First-principles data

When Ti at the vanadium position in rutile VO₂ [P4₂/mnm] (substituted fraction x = 1/8) is calculated with r2SCAN meta-GGA, the energy of substitution is -1.89 eV.
When a neutral Al-on-Au antisite (next to 4 Al, 6 Au, 3 Mg and 1 Sc) in MgScAu4Al2 [R-3m] (32-atom cell) is calculated with HSE06 hybrid DFT, the near-Fermi-level density of states (DOS, window half-width ≈ 0.4 eV) is 0.304 states/eV per atom.
We ran HSE06 hybrid DFT on a neutral In-on-Ge antisite in Sr3AuIn3Ge2 [P31m] (27-atom cell, from the pure elements) (remark: doubtful: it includes the strain energy of another functional's geometry) and found that its formation energy E_f is 0.73 eV.
When Ir₆Zn₃AlGa₂ [Cmmm] is calculated with HSE06 hybrid DFT, the calculated energy band gap is 0.00 eV.
We ran DFT (PBEsol) on a film, in (110) orientation, of Pd₅Sn (approx. thickness: 9 Å, orientation: {111} (parent cubic basis), substitution: Pt for outermost Pd) and found that its near-Fermi-level density of states (DOS, window half-width ≈ 0.2 eV) is 0.931 states/eV per atom.
When the (010) surface of Cr₄N [Fdd2] (4.6-Å-thick slab) is calculated with DFT-LDA (remark: doubtful), the work function φ is 4.16 eV.
When Er₂Zr₂O₇ [C2/m] is calculated with DFT (PBEsol) (remark: doubtful), the hole conductivity effective mass (directional harmonic mean) is 7.937 mₑ.
When AgSnSiAs3 [P1] is calculated with B3LYP, the volume is 26.2 A^3/atom.